adsorbed H2 on the aluminum-terminated (001) surface of θ-phase CuAl2 precovered by 7.5 iodine atoms per square nanometer, surface cell area 1.46 nm² | rev-vdW-DF2 (remark: the surface itself rearranges; may include a further rebuilding of the surface) | H–H bond distance in the adsorbate: 0.75 angstrom